DFT results

monoclinic La2RhGe2 [C2/m] by r2SCAN → volume 23.8 Å³/atom
hexagonal Sc2(TeO3)3 (scandium(III) tellurite) [P63/m] by r2SCAN → nearest neighbours (Te–O) 1.85 Å, nearest neighbours (Sc–O) 2.03 Å
UH4C8O6 [P-1] by r2SCAN+rVV10 → field gradient Vzz (U) 101 ×10²¹ V/m², field gradient's asymmetry (U) 0.11
SrCu3Zr4O12 [Im-3] by HSE06 → calculated least direct gap 3.80 eV
tetragonal Sr4BiSbO [I4mm] by r2SCAN with spin–orbit coupling → r2SCAN gap with the coupling 0.96 eV
hexagonal HfPo [P63/mmc] by r2SCAN → plasma frequency 2.96 eV, rms Fermi velocity 5.61 ×10⁵ m/s, resistivity times mean free path 32.9 ×10⁻¹⁶ Ω m², lowest plasma frequency 2.85 eV, highest plasma frequency 3.17 eV, resistivity times mean free path along best axis 32.0 ×10⁻¹⁶ Ω m²
monoclinic Be3(PO4)2·2H2O [C2/c] by r2SCAN → electron effective mass 0.56 m_e
tetragonal V2NiPd [P4/mmm] by r2SCAN → volume 13.0 Å³/atom